compound	space group	method	mean atomic volume [Å³ per atom]
La3Ag4Au4	Immm	r2SCAN	23.5
La4RhPd2	Cm	r2SCAN	28.1